DFT results

Q: What does r2SCAN meta-GGA give for an O atom (bonded to 1 In, 1 Ga and 1 Zn; 3.18 Å from the defect) at an O vacancy holding one H (charge +1; as H on metal; the missing O was bonded to 1 In, 1 Ga and 2 Zn; nearest metals Zn at 1.9 Å, Zn at 2.0 Å, Ga at 2.9 Å, Ga at 3.0 Å and In at 3.7 Å) in amorphous In-Ga-Zn-O (In:Ga:Zn = 4:2:3) (remark: not checked against measurements; a learned potential made the glass; includes a lasting rearrangement of the glass; without the cell's charged background, about 0.2 eV higher per unit of positive charge; with the core hole its sign may differ)?
A: The initial-state O 1s binding-energy shift (relative to its element's mean in the defect-free film) is -0.28 eV and the initial-state O 1s binding-energy shift (relative to the same atom without the defect) is 0.23 eV.